With r²SCAN, we obtain for La<sub>2</sub>Co<sub>3</sub>AgSi<sub>4</sub> [No. 21] (remark: doubtful: the cell and its end members may not have kept one structure) an E<sub>mix</sub> (ref. LaAg<sub>2</sub>Si<sub>2</sub> and LaCo<sub>2</sub>Si<sub>2</sub>, both I4/mmm) of 42.48 meV per atom.
With PBEsol, we obtain for rhombohedral BiAlO<sub>3</sub> an atomic volume of 11 Å³/atom.
Calculations on BaZnO<sub>2</sub> [No. 152] (-3.6% uniaxial strain along [0001]) with HSE06 yield a calculated VBM–CBM gap of 4.1 eV.
With r²SCAN, we obtain for Ca<sub>2</sub>NI [No. 194] an atomic volume of 23 Å³/atom.
Calculations on Zn<sub>6</sub>ZrO<sub>8</sub> [No. 225] with PBEsol yield a direction-averaged hole mass m<sub>h</sub> (harmonic mean) of 0.853 m0, a Hill shear modulus of 54.70 GPa, a VRH Young's modulus of 146.2 GPa, an elastic constant C<sub>11</sub> of 199.2 GPa and an elastic constant C<sub>12</sub> of 123.6 GPa.
Calculations on Sn2AsS [R-3m] (-1.2% uniaxial strain along [11-20]) with r²SCAN yield an atomic volume of 24 Å³/atom.
With r²SCAN, we obtain for NiAu<sub>2</sub>In [No. 123] a formation energy from the elements of -0.1 eV atom⁻¹.
Calculations on W<sub>2</sub>IrRu [No. 139] with MACE-MPA-0 (machine-learned potential) yield a lowest q = 0 optical phonon frequency ν<sub>opt</sub> (minus sign if imaginary) of 91.47 cm^-1.
Calculations on TaNbNi<sub>2</sub> [No. 123] with PBEsol (remark: doubtful) yield a mean carrier speed at the Fermi energy of 4.303 10⁵ m/s.
With DSH+SOC, we obtain for CuC<sub>2</sub>NH<sub>2</sub>Br [No. 2] (+2.4% biaxial strain in the (010) plane, other dimensions held) a calculated VBM–CBM gap of 3.6 eV.
Calculations on Hf<sub>2</sub>S [No. 194] (+1.5% biaxial strain in the (0001) plane) with r²SCAN yield a (0001) out-of-plane strain of -0.919 %.
Calculations on ErCoCu [No. 74] with HSE12 (remark: doubtful: it relaxed to a cell whose proportions differ from the given one's by over 8%) yield a calculated VBM–CBM gap of 0.0 eV.